## (110) AlAg₂Mn₂S₆ surface (C2/m), thickness t = 9.7 Å
MACE-MPA-0 (machine-learned potential) results
surface energy: 0.49 J/m²

## Nb₄Ta₂CN₅ (Pmm2), Sb-on-Ta substitution (next to 6 N), 1/8 substitution
r2SCAN+SOC results
remark: doubtful: it includes the strain energy of another functional's geometry
substitution energy: 6.09 eV

## Al₃Au₂RhZrHf₂ (Amm2), Sc-on-Zr substitution, 1/4 substitution
PBEsol results
substitution energy: -0.11 eV

## (110) Co₅Rh₄ surface (I4/mmm), thickness t = 10.8 Å
HSE06 results
density of states within about 0.2 eV of the Fermi level: 0.431 states/eV per atom
spin polarisation near the Fermi level: -51.39 %
largest spin moment on one atom: 2.273 μB

## Zr₂Hf₃S₄Se₆, Bi-on-Hf substitution (next to 6 Se) in a sheet, 1/6 substitution
PBEsol results
substitution energy: 3.97 eV

## (112̄0) Mo₃V₂Nb₄ surface (P3̄m1), thickness t = 9.0 Å
r2SCAN+SOC results
work function: 4.56 eV

## Ga₂Sc₅Si (Fmmm), Nb-on-Sc substitution (11-fold site), 1/20 substitution
OFR2 results
density of states within about 0.4 eV of the Fermi level: 1.024 states/eV per atom

## (101̄0) V₂Ti surface (P6₃/mmc), thickness t = 13.0 Å
PBEsol results
density of states within about 0.2 eV of the Fermi level: 1.646 states/eV per atom

## HgAg₂O₄ (I4₁/a)
PBEsol results
volume: 12.7 Å³ per atom

## (010) Ir₅Cr surface (Cmmm), thickness t = 5.7 Å
r2SCAN+SOC results
density of states within about 0.2 eV of the Fermi level: 1.004 states/eV per atom
largest spin moment on one atom: 2.201 μB
largest orbital moment on one atom, in size: 0.105 μB

## (110) half-Heusler PdMgSb surface, thickness t = 19.9 Å
LDA results
remark: doubtful: it includes the strain energy of another functional's geometry
surface energy: 1.07 J/m²

## Zn₃CdS₃Te (R3m), neutral Cd-on-Zn antisite, 32-site supercell
DD-r2SCANH results
calculated widest gap near the Fermi level: 2.367 eV
calculated gap between filled and empty levels: 2.367 eV

## Mg2B (C2/m), S substituting for B, 1 in 18
PET-OMAD-S (machine-learned potential) results
substitution energy: 0.90 eV

## Mo₃WS₂Se₆ (Pm), vanadium-on-Mo substitution (site 2 of 3), 1/6 substitution
M06-SX results
remark: doubtful: the k-mesh, or the interpolation on it, may be too coarse
calculated widest gap near the Fermi level: 0.995 eV
net spin moment of the cell: 0.500 μB
largest spin moment on one atom: 0.766 μB

## chalcopyrite ZnSiAs2 (I-42d), Sb substituting for Zn, 1 in 16
AM05 results
remark: doubtful: it includes the strain energy of another functional's geometry
substitution energy: 2.79 eV

## (100) InK₃Br₄ surface (I4/mmm), thickness t = 13.1 Å
MACE-MPA-0 (machine-learned potential) results
surface energy: 0.08 J/m²

## IrFe₃Sc₂ (R3̄m)
PBEsol+DMFT results
largest lasting moment of a d shell in the paramagnet: 1.386 μB
largest instantaneous moment of a d shell: 2.196 μB

## Nb₃Ti₃Ge₄ (Amm2)
PBEsol results
density of states within about 0.4 eV of the Fermi level: 0.455 states/eV per atom

## Na₂LiBa₃SbBi₂ (Amm2)
PBEsol results
bulk modulus: 27 GPa

## ordered Hg₀.₅Zn₀.₅Se (P4̄m2), B-on-Zn substitution, 1/8 substitution
HSE06 results
calculated widest gap near the Fermi level: 0.719 eV
calculated gap between filled and empty levels: 0.000 eV

## WNbTa₂S₈ (Pmm2), As-on-S substitution (site 4 of 4), 1/32 substitution
r2SCAN+D3(BJ) results
density of states within about 0.4 eV of the Fermi level: 0.518 states/eV per atom

## (010) ordered Pt₃Ge₁.₅Si₀.₅ surface (Amm2), thickness t = 7.0 Å
HSE06 results
density of states within about 0.2 eV of the Fermi level: 0.386 states/eV per atom

## Au₂Ba₄AsP (P2/m), neutral Cu at an interstitial site, 32-site supercell
r2SCAN results
remark: doubtful
net spin moment of the cell: 0.005 μB
largest spin moment on one atom: 0.000 μB

## GaCu₄Ge (C2/m), neutral Ga vacancy, 24-site supercell
r2SCAN+D3(BJ)-ATM+SOC results
density of states within about 0.4 eV of the Fermi level: 0.278 states/eV per atom